X1 phase yttrium orthosilicate, F replacing O, site multiplicity 4, Wyckoff letter e, coordinates 0.11 0.12 0.94 by r²SCAN with HSE06 band edges (remark: further charges may be stable) -> 0–0 transition energy for hole capture starting from charge state 0 5.56 eV, structural relaxation energy after a defect of charge 0 captures a hole 1.31 eV, average phonon energy ⟨ħω⟩ for hole trapping at a defect of charge 0 52 meV, lower limit on the Huang–Rhys factor for hole capture by a center of charge 0 25.1, ΔEb (classical, nonradiative hole capture, q = 0) 3.47 eV, peak emission energy Eem for hole capture at charge 0 (if radiative) 4.26 eV
CsSmSiS4 (P212121), Cs vacancy by r²SCAN+rVV10 with HSE06 band edges (remark: further charges may be stable) -> ZPL of the conduction-band-to-defect transition (initial charge state 0) 3.13 eV, Franck–Condon relaxation energy on electron trapping by the 0 charge state 1.20 eV, mean phonon energy ħω for electron capture at q = 0 27 meV, lower bound on the HR factor for electron capture at charge 0 44.0, classical electron capture barrier for charge state 0 0.78 eV, free-to-bound emission peak (radiative electron capture, initial q = 0) 1.94 eV